Computed values

clean (111) face of Y2O3 in the bixbyite structure, etch step HBr(g) → Br (on 3 Y) + H (on 1 O) (HBr splitting its H-Br bond, starting over Y and O), 1.94 nm² surface cell by r2SCAN+rVV10 (remark: not checked against measurements; no saddle was found) => Ea from the start of the path 0.00 eV